Calculated properties

| Crystal | Space group | System | Theory | Result |
|---|---|---|---|---|
| SrC2 | C2/m | on the lattice of CaC2 | HSE06 | theoretical E<sub>gap</sub> 3.20 eV |
| Ge1 Hg1 Na2 Se4 | I-42m, No. 121 | - | HSE06 | theoretical smallest direct gap 2.076 eV |